Task: estimate the rev-vdW-DF2 result for an ordered monolayer of the alcohol C10H5F17O (R-OH → RO* + ½ H2, R = 1H,1H,2H,2H-perfluorodecyl) on bare Ni(111) (3.21 molecules per nm², 1 per cell) (remark: not checked against measurements; uncertain by about 0.2 μB).
Answer: coating-induced spin moment change of the ferromagnetic slab 0.1 μB per molecule

Task: estimate the PBEsol on HSE06 geometries result for a cobalt atom occupying a lanthanum lattice site (Co_{La}) in A-La2O3 (charge 0, spin 2, about Cs symmetry, nucleus: La with 7 O at 2.33 to 2.76 Å, 3.34 Å from the atom with the most spin, mean of 2 alike).
Answer: ∫(ρ↑ − ρ↓) dV over the atom's Voronoi cell 0.005 electrons

Task: estimate the HSE06 result for Mn on Ti's site in anatase TiO2 in I41/amd (charge 0, spin 3/2, about D2d symmetry, nucleus: O with 1 Mn at 1.90 Å and 2 Ti at 1.93 to 1.99 Å, 1.9 Å from the atom with the most spin, mean of 4 alike).
Answer: a_iso(¹⁷O) 0.82 MHz, anisotropic part b of the ¹⁷O hyperfine interaction (A∥ = a_iso + 2b) 2.76 MHz, oxygen-17 quadrupole coupling constant (QCC) -3.95 MHz, nuclear quadrupole coupling asymmetry η 0.33, ∫(ρ↑ − ρ↓) dV over the atom's Voronoi cell 0.008 electrons and atomic s spin population ρs (PAW sphere) -0.001 electrons

Q: What does RPBE on r2SCAN geometries give for La in solid solution in Ni-Al compound Ni2Al3 in P-3m1 (rich limits set by the pure elements or spontaneous vacancies, ignoring other compounds) (remark: the same calculation in r2SCAN missed its lab check; this route is in doubt)?
A: The Ni-rich equilibrium activation enthalpy of diffusion via V_Ni, with its most stable site as the zero of energy is 5.07 eV, the activation energy for Al-vacancy-mediated diffusion at equilibrium under Ni-rich conditions, referenced to the most stable site is 1.51 eV, the activation energy for Ni-vacancy-mediated diffusion at equilibrium under Al-rich conditions, referenced to the most stable site is 2.23 eV and the Al-rich equilibrium activation enthalpy of diffusion via V_Al, with its most stable site as the zero of energy is 3.63 eV.